{"compound": "D019 Fe3Ga(0001)", "system": "4.1-Å-thick slab", "method": "r²SCAN", "density of states within about 0.2 eV of the Fermi energy [states/eV per atom]": 0.829, "near-EF spin polarization [%]": -54.24, "maximum spin magnetic moment on a single atom [μB]": 2.770}
{"compound": "W3Mo2(0 1 0)", "space_group": "#69", "system": "4.4-Å-thick slab", "method": "GGA-PBEsol", "density of states within about 0.2 eV of the Fermi energy [states/eV per atom]": 1.092}
{"compound": "rocksalt CdO(1 1 0)", "system": "8.3-Å-thick slab", "method": "r2SCAN+rVV10", "density of states within about 0.2 eV of the Fermi energy [states/eV per atom]": 0.148}
{"compound": "TaHgS2", "space_group": "R-3m", "method": "GGA-PBEsol", "density of states within about 0.2 eV of the Fermi energy [states/eV per atom]": 0.384, "mean Fermi velocity ⟨vF⟩ [10⁵ m/s]": 5.544}
{"compound": "BiVP2Br2", "space_group": "#6", "method": "r²SCAN", "remark": "doubtful", "density of states within about 0.2 eV of the Fermi energy [states/eV per atom]": 0.309, "near-EF spin polarization [%]": 42.35}
{"compound": "FePtNi2(1 1 0)", "space_group": "#74", "system": "8.5-Å-thick slab", "method": "BLYP", "density of states within about 0.2 eV of the Fermi energy [states/eV per atom]": 0.823, "near-EF spin polarization [%]": -62.21, "maximum spin magnetic moment on a single atom [μB]": 3.075}
{"compound": "CoNiSi4(1 0 1)", "space_group": "#123", "system": "12.3-Å-thick slab", "method": "rVV10", "density of states within about 0.2 eV of the Fermi energy [states/eV per atom]": 0.257}
{"compound": "CoCu(11-20)", "space_group": "#187", "system": "8.6-Å-thick slab", "method": "GGA-PBE", "density of states within about 0.2 eV of the Fermi energy [states/eV per atom]": 0.987, "near-EF spin polarization [%]": -72.07, "maximum spin magnetic moment on a single atom [μB]": 1.853}
{"compound": "Cr(1 1 1)", "space_group": "#229", "system": "5.7-Å-thick slab", "method": "r²SCAN", "remark": "doubtful", "density of states within about 0.2 eV of the Fermi energy [states/eV per atom]": 1.048}
{"compound": "Zr2CN(11-20)", "space_group": "#166", "system": "6.5-Å-thick slab", "method": "GGA-PBE", "remark": "doubtful", "density of states within about 0.2 eV of the Fermi energy [states/eV per atom]": 0.494}
{"compound": "BaNi2As2(0 0 1)", "space_group": "#12", "system": "7.8-Å-thick slab", "method": "GGA-PBEsol", "density of states within about 0.2 eV of the Fermi energy [states/eV per atom]": 0.562}
{"compound": "Co4Cu(0 0 1)", "space_group": "#71", "system": "12.2-Å-thick slab", "method": "r²SCAN", "density of states within about 0.2 eV of the Fermi energy [states/eV per atom]": 0.812, "near-EF spin polarization [%]": -62.69, "maximum spin magnetic moment on a single atom [μB]": 1.934}
{"compound": "IrMn", "space_group": "#123", "method": "GGA-PBE", "density of states within about 0.2 eV of the Fermi energy [states/eV per atom]": 0.917, "mean Fermi velocity ⟨vF⟩ [10⁵ m/s]": 5.116, "near-EF spin polarization [%]": 15.41}
{"compound": "Ru2PAs", "space_group": "Pmn21", "system": "(010) surface, 16.9 Å film", "method": "GGA-PBEsol", "density of states within about 0.2 eV of the Fermi energy [states/eV per atom]": 0.752}
{"compound": "WC-type WN(11-20)", "system": "5.7-Å-thick slab", "method": "GGA-PBE", "remark": "doubtful", "density of states within about 0.2 eV of the Fermi energy [states/eV per atom]": 0.347}
{"compound": "HfSTe", "space_group": "#156", "method": "LDA (VWN)", "density of states within about 0.2 eV of the Fermi energy [states/eV per atom]": 0.248, "mean Fermi velocity ⟨vF⟩ [10⁵ m/s]": 4.001}
{"compound": "In2PSb(11-20)", "space_group": "#166", "system": "7.9-Å-thick slab", "method": "PBEsol+SOC", "remark": "doubtful", "density of states within about 0.2 eV of the Fermi energy [states/eV per atom]": 0.482}
{"compound": "Nb", "space_group": "#229", "method": "rev-vdW-DF2", "density of states within about 0.2 eV of the Fermi energy [states/eV per atom]": 1.480, "mean Fermi velocity ⟨vF⟩ [10⁵ m/s]": 5.727}
{"compound": "Co2PdNi(1 1 0)", "space_group": "#47", "system": "4.2-Å-thick slab", "method": "GGA-PBEsol", "density of states within about 0.2 eV of the Fermi energy [states/eV per atom]": 1.248, "near-EF spin polarization [%]": -72.14, "maximum spin magnetic moment on a single atom [μB]": 1.863}
{"compound": "NbWSi4(1 0 0)", "space_group": "#12", "system": "16.1-Å-thick slab", "method": "rSCAN", "density of states within about 0.2 eV of the Fermi energy [states/eV per atom]": 0.412}
{"compound": "TiTaNbC3", "space_group": "#156", "method": "DFT-LDA", "density of states within about 0.2 eV of the Fermi energy [states/eV per atom]": 0.318, "GH [GPa]": 225.8, "VRH-averaged elastic modulus E [GPa]": 549.0, "elastic modulus C11 [GPa]": 616.7, "elastic modulus C12 [GPa]": 158.8, "elastic modulus C13 [GPa]": 194.5}
{"compound": "LiMg2Sn(0 1 0)", "space_group": "#8", "system": "10.0-Å-thick slab", "method": "GGA-PBE", "density of states within about 0.2 eV of the Fermi energy [states/eV per atom]": 0.359}
{"compound": "Sc2AlAs3", "space_group": "#71", "method": "GGA-PBE", "density of states within about 0.2 eV of the Fermi energy [states/eV per atom]": 0.176}
{"compound": "Au2AgSn", "space_group": "#187", "method": "DFT-LDA", "density of states within about 0.2 eV of the Fermi energy [states/eV per atom]": 0.444, "mean Fermi velocity ⟨vF⟩ [10⁵ m/s]": 8.550, "elastic modulus C11 [GPa]": 99.59, "elastic modulus C12 [GPa]": 112.0, "elastic modulus C13 [GPa]": 104.4, "elastic modulus C33 [GPa]": 145.2}